Formula	Symmetry	Case	Theory	Remark	Result
cubic AgWK2F6	Fm-3m, no. 225	-	SCAN	doubtful: a missing or small moment may come from starting with too little spin, or none	calculated bandgap energy 0.00 eV
monoclinic Co4RuSi10	C2/m, no. 12	-	WC	-	DOS near EF (about ±0.4 eV) 0.333 states/eV per atom
Zn2STe	R3m	+0.75% uniaxial strain along [0001]	r2SCAN meta-GGA	-	cell volume per atom 23.8 Å^3/atom
tetragonal SnPbK2Br6	P4/mmm, no. 123	-	PET-OMAD-S (machine-learned potential)	-	cell volume per atom 38.9 Å^3/atom
monoclinic ordered Zr0.5Ti0.5VCo2Si2	Pm, no. 6	-	GGA-PBE	-	DOS near EF (about ±0.4 eV) 0.818 states/eV per atom
hexagonal LiMg7	P-6m2, no. 187	biaxially strained by -1.5% in the (0001) plane	SCAN	-	DOS near EF (about ±0.2 eV) 0.357 states/eV per atom
tetragonal Lu2ZnO4	I4/mmm, no. 139	-	PET-MAD-S 1.6 (machine-learned potential)	-	cell volume per atom 11.8 Å^3/atom
B3NPAs	P3m1	-	GGA-PBE	-	harmonic mean of the directional hole effective masses 0.284 mₑ
monoclinic Ta2HfC3	C2/m, no. 12	-	GGA-PBEsol	-	DOS near EF (about ±0.4 eV) 0.279 states/eV per atom
tetragonal HgNa2O2	I4/mmm, no. 139	biaxially strained by +0.8% in the (001) plane	PW91	-	electron band mass 0.56 mₑ
orthorhombic WTaGe4	Cmmm, no. 65	-	PET-OMAD-S (machine-learned potential)	-	bulk modulus B0 168 GPa
monoclinic ordered Hg2Sn0.5Ge0.5Se4	C2, no. 5	+3.6% axial strain along [010] at fixed cross-section	HSE06@PBE	-	calculated lowest direct band-gap energy E_dir 0.993 eV